DFT results

Formula & System & Functional & Remark & ⁷⁵As isotropic hyperfine coupling constant a_iso [MHz] & Axial component T of the As-75 hyperfine tensor (A∥ = a_iso + 2T) [MHz] \\
\hline
GaAs & complex of an As vacancy defect and a Ga-on-As antisite, charge +2, spin 1/2, about Cs symmetry, nucleus: As with 4 Ga at 2.39 to 2.47 Å, 3.98 Å from the atom with the most spin, mean of 2 alike & PBEsol on HSE06 geometries & probably depends on the cell's size; the isotropic part lacks core polarization; in a test radical the isotropic part was over 25% off the all-electron value & 6.20 & 5.33 \\